First-principles data

[r²SCAN] V2TlS4 (No. 44): average Bader charge of Tl = 0.64 e, average Bader charge of V = 1.49 e, average Bader charge of S = -0.90 e
[r²SCAN] Co6MgP4 (No. 187): unscreened Drude plasma energy = 2.33 eV, absorptance averaged over the solar spectrum in the opaque limit = 49 %, VLT (10 nm film) = 25 %, average interband contribution to Im(ε) in the 800–2500 nm range = 29